Li3Ba2EuBi3 [P63/mcm] | r2SCAN+rVV10 | bulk modulus 31 GPa
CoSi [P21/c], (001) surface, no spin | r2SCAN | surface energy 1.95 J/m²
YOsO4 [P-1] | HSE06 | formation energy -2.17 eV per atom
MnIr4Ga [P-6m2] | r2SCAN, by a search for non-collinear orders | net moment with spins free to turn 0.00 μB per formula unit